{"compound": "Si0.5Ge0.5(100)-(2×1), with one Cl on each dimer atom", "system": "etch step (*Si)GeCl3 + HCl(g) → *SiH + GeCl4(g) (HCl breaking the last Ge-Si back bond; once the site has reacted with 2 Cl2), at a site where one Ge atom starts bonded to Cl at 2.17, Cl at 2.17, Cl at 2.17, Si at 2.52 Å, 1.22 nm² cell", "method": "RPBE//r2SCAN+rVV10", "remark": "not checked against measurements; includes the strain of a crowded layer; one random arrangement of the alloy", "energy of adsorption before the reaction step (negative if bound) [eV]": 0.04, "energy of the separated products relative to the separated reactants [eV]": -3.26, "energy of the adsorbed products relative to the separated reactants, before desorption [eV]": -3.03, "E_des of the gaseous product [eV]": -0.23}
{"compound": "α-cristobalite SiO2(101) with 4.9 Si-H per nm²", "system": "etch step (*O)3SiH + HF(g) → (*O)3SiF + H2(g) (HF replacing H), periodic slab with a lateral area of 1.63 nm²", "method": "HSE06-D3(BJ)//r2SCAN+rVV10 with a ωB97M-V cluster correction", "remark": "not checked against measurements", "energy change on adsorption of the intact reactant (negative if bound) [eV]": -0.25, "E_rxn (non-interacting products minus non-interacting reactants) [eV]": -1.41, "reaction energy ΔE_r (free reactants to adsorbed products, desorption excluded) [eV]": -1.49, "desorption energy of the gas-phase product [eV]": 0.07}
{"compound": "Si(100)-(2×1), with one Cl on each dimer atom", "system": "etch step (*Ge)2(*SiCl)SiCl + Cl(g) → (*Ge)2SiCl2 + *SiCl• (Cl• breaking the Si-Si dimer bond; Ge in place of two of the site's Si neighbours), 1.18 nm² cell", "method": "RPBE//r2SCAN+rVV10", "remark": "not checked against measurements; without the halogen atom's spin-orbit coupling", "energy of adsorption before the reaction step (negative if bound) [eV]": -0.12}